Compound; Symmetry; Case; Theory; Remark; Result
HfO4Zr; Pc, no. 7; vacant oxygen site complexed with tantalum substituting for hafnium, polar orthorhombic phase, Hf and Zr in alternate (001) planes, charge -1, on the O site with 2 Hf at 2.12 to 2.24 Å and 2 Zr at 2.15 to 2.26 Å; r²SCAN; such values missed their lab check; "O 1s BE(defective) − BE(pristine), initial state only, single atom, 2nd highest value of 3 kinds of site at 3.2 Å from the defect centre -0.24 eV; initial-state ΔE_B(O 1s), defective minus perfect crystal, for a single atom 3.2 Å from the defect centre (highest signed value of 3 site types there) -0.04 eV; O 1s XPS binding energy shift from the pristine host (initial-state approximation, one atom 3.5 Å away from the defect center) -0.13 eV; O 1s XPS binding energy shift from the pristine host (initial-state approximation, one atom 3.6 Å away from the defect center) -0.07 eV; O 1s XPS binding energy shift from the pristine host (initial-state approximation, one atom 3.7 Å away from the defect center) -0.21 eV; O 1s XPS binding energy shift from the pristine host (initial-state approximation, one atom 3.9 Å away from the defect center) -0.10 eV"
monoclinic HfO2; P21/c, no. 14; lithium at an interstitial site complexed with lanthanum substituting for hafnium, charge 0; r²SCAN; such values missed their lab check; "O 1s binding energy shift from the defect-free crystal in the initial-state approximation, for one atom 4.3 Å from the defect centre (lower value of 2 site types at this distance) -0.28 eV; initial-state O 1s core-level binding energy shift relative to the pristine crystal for an atom 4.3 Å from the defect center (higher value of 2 inequivalent site types at that distance) 0.04 eV; O 1s XPS binding energy shift from the pristine host (initial-state approximation, one atom 4.7 Å away from the defect center) 0.23 eV"